Crystal, Symmetry, Case, Functional, D(E) averaged from about 0.2 eV below to about 0.2 eV above EF [states/eV per atom]
hafnium ditelluride, No. 186, pressurized to 6 GPa, LDA+SOC, 0.345